First-principles data

Q: What does PBEsol on HSE06 geometries give for Li replacing Zn complexed with N replacing O in IGZO (InGaZnO$_4$) (P2/m) (Ga and Zn arranged in rows, defect charge +1, total spin 1/2, O position surrounded by 2 Ga and 2 Zn at an average distance of 2.03 Å, approximate point group C1) (remark: this charge is never the stable one)?
A: The spin population summed over all Ga atoms is 0.02 electrons, the spin population summed over all In atoms is 0.00 electrons, the spin population summed over all Li atoms is 0.00 electrons, the spin population summed over all N atoms is 0.46 electrons, the spin population summed over all O atoms is 0.47 electrons and the spin population summed over all Zn atoms is 0.05 electrons.